Formula, Space group, System, Method, Remark, Result
CdTe₂Zn (010), Cm, "CdTe2Zn-terminated, with CdTe2Zn beneath", r2SCAN+rVV10, -, mean of the two principal surface stresses (tension positive) 0.3 N/m
La₂O₇Zr₂, Fd3̄m, vacant La site, r2SCAN with HSE06 band edges, -, trap level Et − Ev (3+/2+) 0.38 eV; trap depth Ec − Et (3+/2+) 5.23 eV
Cu₂MgO₄ (211), I4₁/a, "Cu-terminated, with O beneath, from the bulk band edges", hybrid DFT (HSE06), -, valence band maximum below the vacuum level 8.00 eV
α-quartz O₂Si, -, S-As pair (S(O)–As(Si)), hybrid DFT (HSE06), -, Eb (energy cost of separating the pair) for (As(Si)-S(O))⁺ formed from As(Si)⁺ + S(O)⁰ 1.00 eV; Eb (energy cost of separating the pair) for (As(Si)-S(O))⁰ formed from As(Si)⁰ + S(O)⁰ 1.16 eV; Eb (energy cost of separating the pair) for (As(Si)-S(O))⁻ formed from As(Si)⁻ + S(O)⁰ 1.19 eV
IO₆PbRb (101̄0), P6₃22, "terminated by Pb (out of PbI), with 2 O, 2 O, I (out of PbI) and 2 O beneath, from the bulk band edges", DFT (r2SCAN), -, valence band maximum below the vacuum level 6.53 eV
BiLuO₃, C2/c, "Zr substitutional on Lu, site 4c at 0.25 0.25 0", r2SCAN with HSE06 band edges, -, photoluminescence linewidth at room temperature for recombination of a valence-band hole with the defect in charge state 0 0.69 eV
B₂S₆Sr₃, C2/c, "N substitutional on S, site 8f at 0.07 0.2 0.93", r2SCAN with HSE06 band edges, -, full width at half maximum of the emission band at room temperature for electron capture at charge 0 0.65 eV
Li2In2SiSe6, Cc, In on Si's site, r2SCAN+rVV10 with HSE06 band edges, -, full width at half maximum of the emission band at room temperature for electron capture at charge 0 0.36 eV
NiAs-type BaO, P6₃/mmc, "Ce substitutional on Ba, in the growth that favours it most", r2SCAN with HSE06 band edges, further charges may be stable, formation energy with the Fermi level at midgap -1.84 eV
C₁₈La₁₁Mn₃ (011̄2), R3̄, "terminated by LaC (out of La₂C₃), with LaC, C, LaC₂ (out of La₂C₃) and C beneath, from the bulk band edges", DFT (r2SCAN), -, electron affinity 2.19 eV
GaLa₃O₆ (110), Cmc2₁, "O-terminated, with La, O and Ga beneath", DFT (r2SCAN), -, vertical relaxation of surface oxygen (negative towards the centre of the slab) -0.33 Å
4H-CSi, P6₃mc, C-P pair (Cᵢ–P(C)), hybrid DFT (HSE06), -, trap level Et − Ev (2+/+) 1.17 eV; trap depth Ec − Et (2+/+) 1.97 eV